crystal & case & method & remark & result \\
\hline
amorphous In-Ga oxide (In:Ga = 1:5) & O atom (neighbours Ga at 1.88 Å (which has 4 O), Ga at 1.88 Å (4 O), Ga at 1.94 Å (4 O)), defect-free, quenched sample 5, 1 eV broadening, energy scale calibrated to ZnO's measured peak & r2SCAN with a full core hole & such values missed their lab check; a learned potential made the glass & E_onset (O K-edge, σ = 0.25 Mb) 532.94 eV; E_centroid (O K-edge XAS, 528–548 eV) 538.90 eV; photon energy of the 1st of 3 absorption maxima at the oxygen K edge 534.7 eV; hν at the 2nd of 3 O K-edge absorption maxima 538.2 eV; O K-edge absorption peak energy (3rd of 3 peaks) 542.4 eV \\
a-InGaZnO4 (cooling rate 3 K/ps) & hydroxyl's O at interstitial H (charge +1) & r2SCAN with a full core hole & such values missed their lab check; a learned potential made the glass; some sites include a lasting rearrangement of the glass & onset energy E_onset of the O K absorption edge at 0.25 Mb (average of 33 site values, 1 eV broadening, calibrated against the measured ZnO peak) 533.49 eV; lower end of the range of oxygen K-edge onsets across 33 sites (defined at 0.25 Mb, 1 eV spectral broadening, energy axis calibrated with the measured ZnO peak) 532.75 eV; highest O K-edge XAS onset energy among 33 sites (at a cross section of 0.25 Mb, broadened by 1 eV, aligned to the experimental ZnO peak) 534.06 eV; 1σ dispersion in the onset position of the oxygen K absorption edge over 33 sites 0.35 eV; site-averaged O K-edge XANES onset energy (3 sites with 2 In nearest neighbors, 0.25 Mb cross-section criterion, 1 eV broadening, energy scale aligned with the measured ZnO peak) 533.18 eV; mean O K-edge onset energy of the 5 sites coordinated by 2 In and 1 Zn (at a cross section of 0.25 Mb, 1 eV broadening, aligned to the experimental ZnO peak) 533.40 eV \\
Ga-Zn-O in the amorphous phase (Ga:Zn at. ratio 2:1) & O atom (neighbours Ga at 1.81 Å (which has 4 O), Zn at 1.93 Å (4 O), Ga at 1.93 Å (5 O); 3.43 Å from the defect) at an O vacancy (charge +2; the missing O was bonded to 2 Ga and 1 Zn; nearest metals Ga at 1.9 Å, Ga at 2.0 Å, Zn at 2.0 Å, Zn at 3.2 Å and Ga at 3.3 Å), 1 eV broadening, energy scale calibrated to ZnO's measured peak & r2SCAN with a full core hole & such values missed their lab check; a learned potential made the glass; includes a lasting rearrangement of the glass & E_onset (O K-edge, σ = 0.25 Mb) 532.23 eV; E_centroid (O K-edge XAS, 528–548 eV) 538.85 eV; photon energy of the 1st of 4 absorption maxima at the oxygen K edge 534.1 eV; hν at the 2nd of 4 O K-edge absorption maxima 538.1 eV; O K-edge absorption peak energy (3rd of 4 peaks) 541.6 eV; O K-edge NEXAFS peak position (4th of 4) 544.5 eV \\